Calculated properties

crystal  symmetry  system  experimental value  theory  remark  surface energy [J/m2]
TaNbCrRu(1 1 0) surface  P4mm  film 4.4 angstroms in thickness  -  MACE-MPA-0 (machine-learned potential)  -  2.11
Cs3ClBr2  P-3m1  (10-10) surface, 4.3 Å film  -  vdW-DF3-opt2  doubtful: it includes the strain energy of another functional's geometry  0.26
Ga<sub>2</sub>AlB<sub>2</sub>As<sub>5</sub>(0 1 0) surface  Cm  film 3.7 angstroms in thickness  -  TM  doubtful: it includes the strain energy of another functional's geometry  0.67
CrAl8  I4/mmm  (001) surface, 5.9 Å film  -  PET-OMat-S (machine-learned potential)  -  1.13
SrAg<sub>2</sub>Al<sub>2</sub>(1 1 0) surface  P4/nmm  film 8.8 angstroms in thickness  -  SG4  doubtful: it includes the strain energy of another functional's geometry  1.02
PdAuSnSb(11-20) surface  P3m1  film 8.4 angstroms in thickness  -  r2SCAN+SOC  doubtful: it includes the strain energy of another functional's geometry  0.75
beta1-potassium hexafluorouranate(IV)  -  (10-10)-oriented surface, 22.7 Å thick  -  HISS  doubtful: it includes the strain energy of another functional's geometry  0.30
Co2AgAl  P-6m2  (11-20) surface, 6.7 Å film  -  EAM (force field)  -  1.43
(110)-oriented tetragonal intermetallic Ru4IrNiAl4 surface  P4mm, no. 99  8.3 Å thick  -  DFT-HSE06  doubtful: it includes the strain energy of another functional's geometry  2.42
BaScAuS3  P21/m  (010) surface, 3.9 Å film  -  MACE-MPA-0 (machine-learned potential)  -  0.32
InGa<sub>2</sub>AlSe<sub>6</sub>(0 0 1) surface  C2/c  film 9.8 angstroms in thickness  -  DFT-PBEsol  -  0.29
SrFe<sub>2</sub>NAs(1 0 0) surface  Cmcm  film 7.7 angstroms in thickness  -  DFT-PBEsol  -  1.58
AuCu<sub>4</sub>(1 1 0) surface  I4/mmm  film 5.8 angstroms in thickness  Cu0.8Au0.2 (alloy): mean surface energy 1.16 J/m² (1123 K)  DFT-r2SCAN  -  1.46
ScAg<sub>2</sub>Zn(0 0 1) surface  Cmcm  film 9.2 angstroms in thickness  -  DFT (LDA)  doubtful: it includes the strain energy of another functional's geometry  1.62
Al<sub>2</sub>TeSe<sub>4</sub>(1 0 1) surface  I4/m  film 9.7 angstroms in thickness  -  r2SCAN+D4  doubtful: it includes the strain energy of another functional's geometry  0.40
LaPtAl  Pnma  (001) surface, 15.6 Å film  -  PET-OMAD-S (machine-learned potential)  -  1.29
RbSnInCl6  P312  (11-20) surface, 10.6 Å film  -  PET-OMAD-S (machine-learned potential)  -  0.10
TlAlMo2O8  P-3m1  (10-10) surface, 4.8 Å film  -  revTPSS  doubtful: it includes the strain energy of another functional's geometry  1.83
Mg<sub>4</sub>RhAu<sub>2</sub>Ag(11-20) surface  R-3m  film 4.5 angstroms in thickness  -  DFT-PBEsol  -  1.06
ZrV2Ru3  P4/mmm  (110) surface, 8.4 Å film  -  DFT-PBEsol  -  2.67
Pd<sub>3</sub>Ni<sub>4</sub>(11-20) surface  R3m  film 6.6 angstroms in thickness  -  MEAM (force field)  -  1.69
Hf<sub>2</sub>ZnIn(1 1 0) surface  P4/mmm  film 6.4 angstroms in thickness  -  r2SCAN+SOC  doubtful: it includes the strain energy of another functional's geometry  1.59
GeTe<sub>2</sub>(1 1 0) surface  I-42d  film 12.4 angstroms in thickness  -  DFT-PBEsol  -  0.37
Cs<sub>4</sub>PtO<sub>4</sub>(0 1 0) surface  C2/m  film 6.6 angstroms in thickness  -  MACE-MPA-0 (machine-learned potential)  -  0.25
AgCu<sub>2</sub>GaS<sub>4</sub>(1 1 0) surface  Pmn2<sub>1</sub>  film 9.7 angstroms in thickness  -  DFT (LDA)  doubtful: it includes the strain energy of another functional's geometry  0.55
brookite TiO<sub>2</sub>(0 1 0) surface  Pbca  film 9.2 angstroms in thickness  TiO2 (brookite, Pbca): mean surface energy 1 J/m² (calorimetry)  Buckingham (force field)  -  2.17
PdGaAl  I4mm  (100) surface, 8.3 Å film  -  DFT-r2SCAN  -  1.10
CuSbS<sub>2</sub>(0 0 1) surface  C2/c  film 8.0 angstroms in thickness  -  MS-B86bl  doubtful: it includes the strain energy of another functional's geometry  -0.05
La<sub>3</sub>P<sub>2</sub>S(11-20) surface  P-3m1  film 6.3 angstroms in thickness  -  r2SCAN+SOC  -  1.30
Ni<sub>2</sub>CuAl<sub>4</sub>(10-11) surface  R-3m  film 10.4 angstroms in thickness  -  MACE-MPA-0 (machine-learned potential)  -  1.72
ZrPdSi  P-62m  (10-10) surface, 17.1 Å film  -  PET-OMat-S (machine-learned potential)  -  2.04
ZrTaC(1 1 0) surface  C2/m  film 12.1 angstroms in thickness  -  DFT-HSE06  doubtful: it includes the strain energy of another functional's geometry  2.93